HSE06 + transition-state theory with a kT/h prefactor run on regular O atom near the interface of SiO2 on 4H-SiC(1-100), 1.1 Å into the amorphous SiO2 from interface 1, total charge +1, reaction: H in a bond of the channel → H on the interface's O (remark: one path at one site in one model; not checked against measurements) finished: log10 of the zero-point-corrected forward rate per second (at 125 °C) = -1.4, log10 of the zero-point-corrected forward rate per second (at 400 °C) = 4.7, log10 of the zero-point-corrected reverse rate per second (at 125 °C) = -11.3, log10 of the zero-point-corrected reverse rate per second (at 400 °C) = -1.2
HSE06 + transition-state theory with a kT/h prefactor run on oxygen vacancy near the SiO2/Si(001) interface, 1.3 Å into the amorphous SiO2 from interface 1, total charge 0, reaction: Si-Si + HF → Si-F + H-Si (remark: one path at one site in one model; not checked against measurements) finished: log10 of the zero-point-corrected forward rate per second (at 125 °C) = -4.7, log10 of the zero-point-corrected forward rate per second (at 400 °C) = 2.7, log10 of the zero-point-corrected reverse rate per second (at 125 °C) = -23.3, log10 of the zero-point-corrected reverse rate per second (at 400 °C) = -8.3